Computed values

PBEsol predicts that Si: the Si(001) surface with 3 Cl added and 2 Si removed, structure ae0828 has an E − E$_{initial}$ of -0.16 eV.
PBEsol gives HfO2: the (−111) surface of monoclinic HfO2 with 1 C, 2 F and 3 H added, structure 9307b4 an E − E$_{initial}$ of -1.41 eV.
r²SCAN gives SiC: 4H-SiC with 1 B, 2 C and 1 N added, and 1 Si removed, in charge state +1, structure dee9c6 an E − E$_{initial}$ of -0.15 eV.